La2TeI2 in R-3m by rev-vdW-DF2 → density ρ 5.73 g/cc, energy above the convex hull of competing phases -2 meV atom⁻¹, DOS(E_F) 0.57 per eV per atom
chalcopyrite LGSe by r²SCAN → density ρ 4.17 g/cc, energy above the convex hull of competing phases -83 meV atom⁻¹, atomisation energy per atom 3.43 eV per atom; vs experimental value: LiGaSe2 (Pna21): density = 4.24 g/cm³ (single crystal, calculated from X-ray cell)
Ca(O2)2 in I4/mcm by r2SCAN+U+rVV10 → density ρ 2.86 g/cc
Na2MnGeO4 in Pc by r²SCAN → density ρ 3.57 g/cc, energy above the convex hull of competing phases 3 meV atom⁻¹, atomisation energy per atom 4.52 eV per atom
In2BiSb (indium bismuth antimonide) in I-42d, No. 122 by r2SCAN+rVV10 → density ρ 6.42 g/cc, energy above the convex hull of competing phases 2 meV atom⁻¹, atomisation energy per atom 2.78 eV per atom, DOS(E_F) 0.00 per eV per atom
Lu2Zr2O7 (lutetium zirconium oxide) in C2/m, No. 12 by r²SCAN → density ρ 6.17 g/cc, energy above the convex hull of competing phases 133 meV atom⁻¹, atomisation energy per atom 7.31 eV per atom
K-Pt-In compound KPt2In5 in Immm, No. 71 by r²SCAN → density ρ 8.53 g/cc, energy above the convex hull of competing phases 53 meV atom⁻¹, atomisation energy per atom 3.49 eV per atom, DOS(E_F) 0.37 per eV per atom
Sr-Ga compound Sr2Ga in C2/m, No. 12 by r2SCAN+rVV10 → density ρ 3.41 g/cc, energy above the convex hull of competing phases 24 meV atom⁻¹, atomisation energy per atom 2.62 eV per atom, DOS(E_F) 0.81 per eV per atom
YWO4 (yttrium tungsten oxide) in Cmmm, No. 65 by r2SCAN+U → density ρ 7.13 g/cc, energy above the convex hull of competing phases 74 meV atom⁻¹
Cs2NiCl5 in P4/mmm by r²SCAN → density ρ 3.20 g/cc, energy above the convex hull of competing phases 13 meV atom⁻¹, atomisation energy per atom 3.15 eV per atom
Mg-Ta-Fe compound MgTa3Fe8 in P3m1, No. 156 by r²SCAN → density ρ 10.45 g/cc, energy above the convex hull of competing phases 41 meV atom⁻¹, atomisation energy per atom 5.26 eV per atom, DOS(E_F) 0.70 per eV per atom
NdPdBi2 in P4/nmm by r2SCAN+rVV10 → density ρ 10.65 g/cc, energy above the convex hull of competing phases 27 meV atom⁻¹, DOS(E_F) 0.58 per eV per atom